DFT results

antimony monohydride (C2/m, No. 12); r²SCAN shifted to the HSE06 gap with spin–orbit coupling; calculated onset above band gap: 0.54 eV; onset of direct absorption at 10 per μm: 2.31 eV; direct absorption at 589 nm: 1.6 per μm; efficiency of an ideal solar cell 0.5 μm thick by direct absorption: 14.4 %
AlNiTb (P-62m, No. 189); r2SCAN; absorption of a small sphere in water (400 to 700 nm): 15 μm²/μm³; absorption of a small sphere in water (700 to 1350 nm): 6.3 μm²/μm³
Na2Rb3Cl3F2 (I4/mmm, No. 139); r²SCAN+rVV10; energy above hull: 84 meV/atom; cohesive energy: 3.52 eV/atom; density: 2.90 g/cm³
silver zinc phosphate (P2_1/c, No. 14); r2SCAN; hole mass (at 5° from the normal to the ab plane): 3.7 m_e; hole mass (along b): 4.3 m_e; hole mass (at 5° from a): 8.5 m_e